crystal, space group, system, functional, remark, result
CeAgO (cerium silver oxide), P4/nmm, -, PBEsol+SOC, -, net spin moment 0.24 μ_B/atom
intermetallic MnPt4, I4/m, -, PBEsol+SOC, -, net spin moment 0.84 μ_B/atom
ordered Cd0.2Mg0.2Zn0.6S0.4Te0.6, Cm, -, r²SCAN, doubtful, harmonic average of the effective mass of holes over crystal directions 0.303 m₀
intermetallic Hf2PdIr, Fm-3m, using the Hf2MnIr cell parameters, LDA, -, computed bandgap energy 0.00 eV
F6GeIr, R-3, -, HSE, doubtful: it relaxed to a cell whose proportions differ from the given one's by over 8%, V/N 14.3 Å³/atom
ordered Cs0.5Rb0.5Li2As0.5P0.5, Pmm2, -, GGA-PBEsol, without LO-TO splitting, top zone-centre optical mode 456 1/cm
Ir3Pd, R-3m, -, MACE-MPA-0 (machine-learned potential), -, V/N 14.5 Å³/atom
B2 RuAl, Pm-3m, -2.4% uniaxial strain along [001], rev-vdW-DF2, -, "bulk resistivity × MFP, basal plane 5.729 10⁻¹⁶ Ω m²; product of resistivity and electron mean free path along the c direction 5.237 10⁻¹⁶ Ω m²; elastic strain energy 5.988 meV per atom; uniaxial stress (+ tensile, − compressive) -6.075 GPa"